First-principles data

DD-PBE0 on HSE06 geometries predicts that a complex of substitutional Be on the Si site and substitutional S on the C site in 4H-SiC in P6<sub>3</sub>mc, no. 186 (4H polytype, charge +1, spin 1/2, on the hexagonal site of Si and the quasi-cubic site of C, about C1 symmetry, nucleus: C with 3 Si at 1.87 Å and 1 Be at 2.08 Å, with the most spin) has an A<sub>iso</sub>(¹³C) of 36.7 MHz, a b(¹³C) (where A∥ = a + 2b) of 39.1 MHz and a net spin within the atom's Voronoi cell of 0.406 electrons.